interstitial hydrogen in amorphous indium gallium oxide (In:Ga = 2:1) (simulation cell of 180 atoms, sample ID 4, Fermi level at the conduction band bottom, energies vs. ½H2) was studied in DD-PBE0 (remark: a learned potential made the glass; the activation energy is too high, to judge by measurements), where its E_f + Em (lowest formation energy, long-range migration barrier), q = +1 equals 0.44 eV. oxygen vacancy in amorphous Ga2O3 (simulation cell of 180 atoms, sample ID 7, Fermi level at the conduction band bottom, energies vs. ½O2) was studied in HSE06 (relaxed in HSE06) (remark: a learned potential made the glass; not checked against measurements; corrected for the glass's own relaxation), where its E_f + Em (lowest formation energy, long-range migration barrier), q = +2 equals 4.78 eV. interstitial H in amorphous In-Ga-Zn-O with an In:Ga:Zn atomic ratio of 3:1:1 (simulation cell of 168 atoms, sample ID 5, Fermi level at the conduction band bottom, energies vs. ½H2) was studied in DD-PBE0 (remark: a learned potential made the glass; the activation energy is too high, to judge by measurements; the highest saddle's energy is only estimated), where its E_f + Em (lowest formation energy, long-range migration barrier), q = +1 equals 0.50 eV. Within HSE06 (relaxed in HSE06), oxygen vacancy in amorphous gallium–zinc oxide (Ga:Zn atomic ratio 5:1) (simulation cell of 174 atoms, sample ID 6, Fermi level at the conduction band bottom, energies vs. ½O2) (remark: a learned potential made the glass; not checked against measurements) is found to have an E_f + Em (lowest formation energy, long-range migration barrier), q = +2 of 5.46 eV. interstitial H in amorphous In-Ga-Zn-O with an In:Ga:Zn atomic ratio of 2:1:2 (simulation cell of 161 atoms, sample ID 1, Fermi level at the conduction band bottom, energies vs. ½H2) was studied in HISS (remark: a learned potential made the glass; the activation energy is too high, to judge by measurements), where its E_f + Em (lowest formation energy, long-range migration barrier), q = +1 equals 0.43 eV. Within HISS, missing oxygen atom in amorphous In-Ga-Zn oxide with In, Ga and Zn in the atomic ratio 1:2:1 (simulation cell of 171 atoms, sample ID 4, Fermi level at the conduction band bottom, energies vs. ½O2) (remark: a learned potential made the glass; not checked against measurements; corrected for the glass's own relaxation) is found to have an E_f + Em (lowest formation energy, long-range migration barrier), q = +2 of 4.91 eV. missing oxygen atom in amorphous In-Ga-Zn oxide with In, Ga and Zn in the atomic ratio 5:1:6 (simulation cell of 162 atoms, sample ID 3, Fermi level at the conduction band bottom, energies vs. ½O2) was studied in HISS (remark: a learned potential made the glass; not checked against measurements; the highest saddle's energy is only estimated; corrected for the glass's own relaxation), where its E_f + Em (lowest formation energy, long-range migration barrier), q = +2 equals 3.96 eV. oxygen vacancy (V_O) in low-density amorphous InGaZnO4 (ρ = 5.24 g/cm³) (simulation cell of 168 atoms, sample ID 5, Fermi level at the conduction band bottom, energies vs. ½O2) was studied in HSE06 (remark: a learned potential made the glass; not checked against measurements; corrected for the glass's own relaxation), where its E_f + Em (lowest formation energy, long-range migration barrier), q = +2 equals 4.16 eV. Within HSE06, oxygen vacancy in amorphous gallium–zinc oxide (Ga:Zn atomic ratio 2:1) (simulation cell of 168 atoms, sample ID 1, Fermi level at the conduction band bottom, energies vs. ½O2) (remark: a learned potential made the glass; not checked against measurements) is found to have an E_f + Em (lowest formation energy, long-range migration barrier), q = +2 of 5.17 eV. Within r2SCAN, missing oxygen atom in amorphous In-Ga-Zn oxide with In, Ga and Zn in the atomic ratio 4:2:3 (sample average, EF set to the CBM, μ = ½E(O2)) (remark: a learned potential made the glass; not checked against measurements) is found to have an E_f + Em (lowest formation energy, long-range migration barrier), q = +2 of 3.10 eV. interstitial hydrogen in amorphous indium gallium oxide (In:Ga = 1:2) (simulation cell of 180 atoms, sample ID 5, Fermi level at the conduction band bottom, energies vs. ½H2) was studied in HSE06 (relaxed in HSE06) (remark: a learned potential made the glass; the activation energy is too high, to judge by measurements), where its E_f + Em (lowest formation energy, long-range migration barrier), q = +1 equals 0.65 eV. Within HSE06 (relaxed in HSE06), interstitial H in amorphous In-Ga-Zn-O with an In:Ga:Zn atomic ratio of 1:3:6 (simulation cell of 154 atoms, sample ID 8, Fermi level at the conduction band bottom, energies vs. ½H2) (remark: a learned potential made the glass; the activation energy is too high, to judge by measurements) is found to have an E_f + Em (lowest formation energy, long-range migration barrier), q = +1 of 0.44 eV. Within DD-PBE0, oxygen vacancy in amorphous gallium–zinc oxide (Ga:Zn atomic ratio 1:5) (simulation cell of 150 atoms, sample ID 6, Fermi level at the conduction band bottom, energies vs. ½O2) (remark: a learned potential made the glass; not checked against measurements; corrected for the glass's own relaxation) is found to have an E_f + Em (lowest formation energy, long-range migration barrier), q = +2 of 4.85 eV. Within HSE06, missing oxygen atom in amorphous In-Ga-Zn oxide with In, Ga and Zn in the atomic ratio 5:1:3 (simulation cell of 168 atoms, sample ID 6, Fermi level at the conduction band bottom, energies vs. ½O2) (remark: a learned potential made the glass; not checked against measurements) is found to have an E_f + Em (lowest formation energy, long-range migration barrier), q = +2 of 2.63 eV. Within HSE06 (relaxed in HSE06), interstitial H in amorphous In-Ga-Zn-O with an In:Ga:Zn atomic ratio of 2:2:1 (sample average, EF set to the CBM, μ = ½E(H2)) (remark: a learned potential made the glass; the activation energy is too high, to judge by measurements) is found to have an E_f + Em (lowest formation energy, long-range migration barrier), q = +1 of 0.31 eV. Within DD-PBE0, missing oxygen atom in amorphous In-Ga-Zn oxide with In, Ga and Zn in the atomic ratio 2:3:1 (simulation cell of 174 atoms, sample ID 7, Fermi level at the conduction band bottom, energies vs. ½O2) (remark: a learned potential made the glass; not checked against measurements; a lower path may be missing) is found to have an E_f + Em (lowest formation energy, long-range migration barrier), q = +2 of 4.55 eV. oxygen vacancy in amorphous gallium–zinc oxide (Ga:Zn atomic ratio 1:1) (simulation cell of 162 atoms, sample ID 6, Fermi level at the conduction band bottom, energies vs. ½O2) was studied in DD-PBE0 (remark: a learned potential made the glass; not checked against measurements), where its E_f + Em (lowest formation energy, long-range migration barrier), q = +2 equals 6.26 eV. an O vacancy in amorphous In-Ga-Zn oxide (In:Ga:Zn = 2:1:3) (mean over samples, Fermi level at the conduction band minimum, against ½O2) was studied in r2SCAN (remark: a learned potential made the glass; not checked against measurements), where its E_f + Em (lowest formation energy, long-range migration barrier), q = +2 equals 2.85 eV. Within DD-PBE0, interstitial hydrogen in amorphous indium gallium oxide (In:Ga = 3:1) (simulation cell of 180 atoms, sample ID 1, Fermi level at the conduction band bottom, energies vs. ½H2) (remark: a learned potential made the glass; the activation energy is too high, to judge by measurements) is found to have an E_f + Em (lowest formation energy, long-range migration barrier), q = +1 of 0.22 eV. missing oxygen atom in amorphous In-Ga-Zn oxide with In, Ga and Zn in the atomic ratio 3:1:2 (simulation cell of 168 atoms, sample ID 2, Fermi level at the conduction band bottom, energies vs. ½O2) was studied in HSE06 (remark: a learned potential made the glass; not checked against measurements), where its E_f + Em (lowest formation energy, long-range migration barrier), q = +2 equals 2.88 eV. interstitial H in amorphous In-Ga-Zn-O with an In:Ga:Zn atomic ratio of 4:1:1 (simulation cell of 174 atoms, sample ID 5, Fermi level at the conduction band bottom, energies vs. ½H2) was studied in DD-PBE0 (remark: a learned potential made the glass; the activation energy is too high, to judge by measurements), where its E_f + Em (lowest formation energy, long-range migration barrier), q = +1 equals 0.30 eV. Within r2SCAN, missing oxygen atom in amorphous In-Ga-Zn oxide with In, Ga and Zn in the atomic ratio 3:2:1 (simulation cell of 174 atoms, sample ID 3, Fermi level at the conduction band bottom, energies vs. ½O2) (remark: a learned potential made the glass; not checked against measurements; corrected for the glass's own relaxation) is found to have an E_f + Em (lowest formation energy, long-range migration barrier), q = +2 of 2.73 eV. oxygen vacancy in amorphous indium–zinc oxide (In:Zn atomic ratio 1:5) (simulation cell of 150 atoms, sample ID 1, Fermi level at the conduction band bottom, energies vs. ½O2) was studied in r2SCAN (remark: a learned potential made the glass; not checked against measurements; corrected for the glass's own relaxation), where its E_f + Em (lowest formation energy, long-range migration barrier), q = +2 equals 2.72 eV. Within HSE06 (relaxed in HSE06), oxygen vacancy in amorphous indium–gallium oxide (In:Ga atomic ratio 1:5) (simulation cell of 180 atoms, sample ID 4, Fermi level at the conduction band bottom, energies vs. ½O2) (remark: a learned potential made the glass; not checked against measurements; corrected for the glass's own relaxation) is found to have an E_f + Em (lowest formation energy, long-range migration barrier), q = +2 of 4.30 eV. Within r2SCAN, oxygen vacancy in amorphous indium–zinc oxide (In:Zn atomic ratio 2:1) (simulation cell of 168 atoms, sample ID 4, Fermi level at the conduction band bottom, energies vs. ½O2) (remark: a learned potential made the glass; not checked against measurements) is found to have an E_f + Em (lowest formation energy, long-range migration barrier), q = +2 of 2.24 eV. interstitial hydrogen in amorphous indium zinc oxide (In:Zn = 1:3) (simulation cell of 153 atoms, sample ID 5, Fermi level at the conduction band bottom, energies vs. ½H2) was studied in HISS (remark: a learned potential made the glass; the activation energy is too high, to judge by measurements), where its E_f + Em (lowest formation energy, long-range migration barrier), q = +1 equals 0.50 eV. interstitial hydrogen in amorphous indium zinc oxide (In:Zn = 1:1) (simulation cell of 162 atoms, sample ID 6, Fermi level at the conduction band bottom, energies vs. ½H2) was studied in HSE06 (remark: a learned potential made the glass; the activation energy is too high, to judge by measurements; the highest saddle's energy is only estimated), where its E_f + Em (lowest formation energy, long-range migration barrier), q = +1 equals -0.06 eV. missing oxygen atom in amorphous In-Ga-Zn oxide with In, Ga and Zn in the atomic ratio 10:1:1 (simulation cell of 177 atoms, sample ID 4, Fermi level at the conduction band bottom, energies vs. ½O2) was studied in r2SCAN (remark: a learned potential made the glass; not checked against measurements; a lower path may be missing), where its E_f + Em (lowest formation energy, long-range migration barrier), q = +2 equals 2.25 eV. Within HSE06 (relaxed in HSE06), interstitial hydrogen in amorphous gallium zinc oxide (Ga:Zn = 1:2) (simulation cell of 156 atoms, sample ID 2, Fermi level at the conduction band bottom, energies vs. ½H2) (remark: a learned potential made the glass; the activation energy is too high, to judge by measurements) is found to have an E_f + Em (lowest formation energy, long-range migration barrier), q = +1 of 0.56 eV. Within HSE06 (relaxed in HSE06), an O vacancy in amorphous In-Ga-Zn oxide (In:Ga:Zn = 1:1:2) (mean over samples, Fermi level at the conduction band minimum, against ½O2) (remark: a learned potential made the glass; not checked against measurements) is found to have an E_f + Em (lowest formation energy, long-range migration barrier), q = +2 of 3.79 eV. oxygen vacancy in amorphous indium–gallium oxide (In:Ga atomic ratio 1:1) (simulation cell of 180 atoms, sample ID 7, Fermi level at the conduction band bottom, energies vs. ½O2) was studied in HISS (remark: a learned potential made the glass; not checked against measurements; corrected for the glass's own relaxation), where its E_f + Em (lowest formation energy, long-range migration barrier), q = +2 equals 4.46 eV. Within HISS, interstitial hydrogen in amorphous indium zinc oxide (In:Zn = 1:2) (simulation cell of 156 atoms, sample ID 5, Fermi level at the conduction band bottom, energies vs. ½H2) (remark: a learned potential made the glass; the activation energy is too high, to judge by measurements) is found to have an E_f + Em (lowest formation energy, long-range migration barrier), q = +1 of 0.30 eV.